With HISS, we obtain for vacant O site in amorphous InGaZnO4 (168-atom supercell, sample 7) (remark: a learned potential made the glass; not checked against measurements) a trap depth below E_C of the (+2/0) level, with the energetically preferred site taken for each charge of 0.00 eV.